DFT results

According to hybrid DFT (HSE06), Cu on the C site in 3C-silicon carbide (F-43m) (remark: further charges may be stable) has a (3+/2+) defect level above the top of the valence band of 1.17 eV, a (3+/2+) defect level below the bottom of the conduction band of 1.06 eV, a (2+/+) defect level above the top of the valence band of 1.38 eV, a (2+/+) defect level below the bottom of the conduction band of 0.85 eV, a (+/0) defect level above the top of the valence band of 1.79 eV and a (+/0) defect level below the bottom of the conduction band of 0.44 eV.
At the r2SCAN with HSE06 band edges level, a vacancy on the P sublattice in luzonite-type In0.25Ga0.75P shows a (3+/+) defect level above the top of the valence band of 0.03 eV, a (3+/+) defect level below the bottom of the conduction band of 2.01 eV, a (+/0) defect level above the top of the valence band of 1.00 eV, a (+/0) defect level below the bottom of the conduction band of 1.04 eV, a (0/-) defect level above the top of the valence band of 1.22 eV and a (0/-) defect level below the bottom of the conduction band of 0.82 eV.
According to r2SCAN with HSE06 band edges, N vacancy in Li6NBr3 (Ibca) (site 8b at 0.25 0.25 0.25) (remark: further charges may be stable) has a (3+/+) defect level above the top of the valence band of 1.07 eV and a (3+/+) defect level below the bottom of the conduction band of 2.42 eV.
At the hybrid DFT (HSE06) level, a vacancy on the Ca sublattice in orthorhombic perovskite calcium zirconium sulfide (remark: further charges may be stable) shows a (4+/2+) defect level above the top of the valence band of 0.27 eV, a (4+/2+) defect level below the bottom of the conduction band of 1.76 eV, a (2+/2-) defect level above the top of the valence band of 0.82 eV and a (2+/2-) defect level below the bottom of the conduction band of 1.21 eV.
According to hybrid DFT (HSE06), a vacancy on the Cu sublattice in CuBSe2 (Pna21) has a (0/-) defect level above the top of the valence band of 0.07 eV and a (0/-) defect level below the bottom of the conduction band of 2.54 eV.
At the hybrid DFT (HSE06) level, interstitial H in Na8GeAs4 (Fd-3m) shows a (+/0) defect level above the top of the valence band of 0.68 eV and a (+/0) defect level below the bottom of the conduction band of 0.02 eV.
According to DD-RSH-CAM, C on the O site in Te2O3F2 (P-1) (2i position, fractional coordinates 0.01, 0.87, 0.7) (remark: further charges may be stable) has a (+/2-) defect level above the top of the valence band of 3.63 eV and a (+/2-) defect level below the bottom of the conduction band of 2.20 eV.
According to DFT (r2SCAN), Sb on Si's site next to interstitial O in zinc-blende SiGe (F-43m) (an ordered alloy) has a (+/-) defect level above the top of the valence band of 0.78 eV.